Computed values

Nb(110) with 3.3×10¹⁴ Cl/cm² on its terrace, etch step *NbCl3 + *Cl → NbCl4(g) (the Nb is an adatom, and takes Cl from the terrace), 1.23 nm² cell by transition-state theory on RPBE//r2SCAN+rVV10 (remark: not checked against measurements; a higher saddle may lie on the way; the products lie above the transition state; the saddle may be that of another motion) -> log10 of the first-order rate constant k (s⁻¹) for crossing the barrier at 25 °C 7.3, log10 of the first-order rate constant k (s⁻¹) for crossing the barrier at 250 °C 9.7, log10 of the first-order rate constant k (s⁻¹) for crossing the barrier at 600 °C 11.0
the aqueous cleavage of the Si-O bond of Si(OH)3-OB(OH)3⁻ (a cluster model of borosilicate glass) by H2PO4⁻, 3 further explicit waters, etchant at 1 mol/L, associative path by ωB97M-V/C-PCM//B3LYP-D4 (remark: this method missed its lab check; continuum solvation is poor at so high a charge) -> Gibbs free energy of activation ΔG‡ at 25 °C for the greatest climb from the reactants or any previously reached minimum 59.3 kJ/mol, decadic logarithm of the Eyring–Polanyi rate per bond in s⁻¹ at 25 °C with etchant at 1 mol dm⁻³ 2.4